## layered hexagonal GaN, held flat, clamped to the wurtzite phase's (0001) plane at -1% biaxial strain
PBEsol results
remark: not checked against measurements
total energy difference with respect to the wurtzite-phase film: 612.7 meV per formula unit

## B-substituted AlN in the layered hexagonal phase, kept flat, with B at 16.7% cation-site occupancy, clamped to the wurtzite phase's (0001) plane at 0% biaxial strain, one quasi-random Al40B8N48 cell
HSE06 on r2SCAN+rVV10 geometries results
remark: not checked against measurements
total energy difference with respect to the wurtzite-phase film: 360.9 meV per formula unit

## layered hexagonal (held flat) AlN with Zn on 8.33% of the cation sites and Si on 8.33% of the cation sites, clamped to the wurtzite phase's (0001) plane at +1% biaxial strain, one quasi-random Al40Zn4Si4N48 cell
PBEsol results
remark: not checked against measurements
total energy difference with respect to the wurtzite-phase film: 345.0 meV per formula unit

## In-substituted AlN in the layered hexagonal phase, kept flat, with In at 33.3% cation-site occupancy, clamped to the wurtzite phase's (0001) plane at -1% biaxial strain, one quasi-random Al32In16N48 cell
r²SCAN results
remark: not checked against measurements
total energy difference with respect to the wurtzite-phase film: 583.1 meV per formula unit

## layered hexagonal (held flat) Al0.67Sc0.33N with La on 8.33% of the cation sites, clamped to the wurtzite phase's (0001) plane at +2% biaxial strain, one quasi-random Al28Sc16La4N48 cell
r²SCAN results
remark: not checked against measurements
total energy difference with respect to the wurtzite-phase film: 200.6 meV per formula unit

## layered hexagonal (held flat) GaN with Sc on 25% of the cation sites, clamped to the wurtzite phase's (0001) plane at 0% biaxial strain, one quasi-random Ga36Sc12N48 cell
PBEsol results
remark: not checked against measurements
total energy difference with respect to the wurtzite-phase film: 362.9 meV per formula unit

## Lu-substituted GaN in the layered hexagonal phase, kept flat, with Lu at 8.33% cation-site occupancy, clamped to the wurtzite phase's (0001) plane at -3% biaxial strain, one quasi-random Ga44Lu4N48 cell
r2SCAN+rVV10 results
remark: not checked against measurements
total energy difference with respect to the wurtzite-phase film: 635.6 meV per formula unit

## layered hexagonal (held flat) AlN with Sc on 16.7% of the cation sites, clamped to the wurtzite phase's (0001) plane at -1% biaxial strain, one quasi-random Al40Sc8N48 cell
LDA results
remark: not checked against measurements
total energy difference with respect to the wurtzite-phase film: 368.0 meV per formula unit

## Sc-substituted AlN in the layered hexagonal phase, kept flat, with Sc at 27.1% cation-site occupancy, clamped to the wurtzite phase's (0001) plane at -1% biaxial strain, one quasi-random Al35Sc13N48 cell
HSE06 on r2SCAN+rVV10 geometries results
remark: not checked against measurements
total energy difference with respect to the wurtzite-phase film: 345.3 meV per formula unit

## Sc-substituted GaN in the layered hexagonal phase, kept flat, with Sc at 33.3% cation-site occupancy, clamped to the wurtzite phase's (0001) plane at +2% biaxial strain, one quasi-random Ga32Sc16N48 cell
r²SCAN results
remark: not checked against measurements
total energy difference with respect to the wurtzite-phase film: 226.1 meV per formula unit

## In-substituted AlN in the layered hexagonal phase, kept flat, with In at 16.7% cation-site occupancy, clamped to the wurtzite phase's (0001) plane at 0% biaxial strain, one quasi-random Al40In8N48 cell
HSE06 on r2SCAN+rVV10 geometries results
remark: not checked against measurements
total energy difference with respect to the wurtzite-phase film: 503.7 meV per formula unit

## Sc-substituted AlN in the layered hexagonal phase, kept flat, with Sc at 50% cation-site occupancy, clamped to the wurtzite phase's (0001) plane at +2% biaxial strain, one quasi-random Al24Sc24N48 cell
HSE06 on r2SCAN+rVV10 geometries results
remark: not checked against measurements
total energy difference with respect to the wurtzite-phase film: 15.0 meV per formula unit

## B-substituted AlN in the layered hexagonal phase, kept flat, with B at 4.17% cation-site occupancy, clamped to the wurtzite phase's (0001) plane at +3% biaxial strain, one quasi-random Al46B2N48 cell
r2SCAN+rVV10 results
remark: not checked against measurements
total energy difference with respect to the wurtzite-phase film: 232.9 meV per formula unit

## Sc-substituted GaN in the layered hexagonal phase, kept flat, with Sc at 16.7% cation-site occupancy, clamped to the wurtzite phase's (0001) plane at +1% biaxial strain, one quasi-random Ga40Sc8N48 cell
PBEsol results
remark: not checked against measurements
total energy difference with respect to the wurtzite-phase film: 373.2 meV per formula unit

## Lu-substituted AlN in the layered hexagonal phase, kept flat, with Lu at 16.7% cation-site occupancy, clamped to the wurtzite phase's (0001) plane at 0% biaxial strain, one quasi-random Al40Lu8N48 cell
LDA results
remark: not checked against measurements
total energy difference with respect to the wurtzite-phase film: 345.8 meV per formula unit

## layered hexagonal (held flat) Al0.67Sc0.33N with Y on 8.33% of the cation sites, clamped to the wurtzite phase's (0001) plane at +2% biaxial strain, one quasi-random Al28Sc16Y4N48 cell
HSE06 on r2SCAN+rVV10 geometries results
remark: not checked against measurements
total energy difference with respect to the wurtzite-phase film: 115.9 meV per formula unit

## B-substituted Al$_{0.67}$Sc$_{0.33}$N in the layered hexagonal phase, kept flat, with B at 16.7% cation-site occupancy, clamped to the wurtzite phase's (0001) plane at -3% biaxial strain, one quasi-random Al24Sc16B8N48 cell
PBEsol results
remark: not checked against measurements
total energy difference with respect to the wurtzite-phase film: 239.9 meV per formula unit

## La-substituted GaN in the layered hexagonal phase, kept flat, with La at 33.3% cation-site occupancy, clamped to the wurtzite phase's (0001) plane at +1% biaxial strain, one quasi-random Ga32La16N48 cell
r²SCAN results
remark: not checked against measurements
total energy difference with respect to the wurtzite-phase film: 281.0 meV per formula unit

## Gd-substituted AlN in the layered hexagonal phase, kept flat, with Gd at 33.3% cation-site occupancy, clamped to the wurtzite phase's (0001) plane at -1% biaxial strain, one quasi-random Al32Gd16N48 cell
PBEsol results
remark: not checked against measurements
total energy difference with respect to the wurtzite-phase film: 394.8 meV per formula unit

## Sc-substituted GaN in the layered hexagonal phase, kept flat, with Sc at 50% cation-site occupancy, clamped to the wurtzite phase's (0001) plane at +1% biaxial strain, one quasi-random Ga24Sc24N48 cell
PBEsol results
remark: not checked against measurements
total energy difference with respect to the wurtzite-phase film: 113.1 meV per formula unit

## Mg-substituted ZnO in the layered hexagonal phase, kept flat, with Mg at 33.3% cation-site occupancy, clamped to the wurtzite phase's (0001) plane at -3% biaxial strain, one quasi-random Zn32Mg16O48 cell
PBEsol results
remark: not checked against measurements
total energy difference with respect to the wurtzite-phase film: 328.1 meV per formula unit

## layered hexagonal AlN, held flat, clamped to the wurtzite phase's (0001) plane at +3% biaxial strain
LDA results
remark: not checked against measurements
total energy difference with respect to the wurtzite-phase film: 182.8 meV per formula unit

## La-substituted GaN in the layered hexagonal phase, kept flat, with La at 16.7% cation-site occupancy, clamped to the wurtzite phase's (0001) plane at +1% biaxial strain, one quasi-random Ga40La8N48 cell
r2SCAN+rVV10 results
remark: not checked against measurements
total energy difference with respect to the wurtzite-phase film: 422.4 meV per formula unit

## Mg-substituted ZnO in the layered hexagonal phase, kept flat, with Mg at 16.7% cation-site occupancy, clamped to the wurtzite phase's (0001) plane at +3% biaxial strain, one quasi-random Zn40Mg8O48 cell
r²SCAN results
remark: not checked against measurements
total energy difference with respect to the wurtzite-phase film: 89.5 meV per formula unit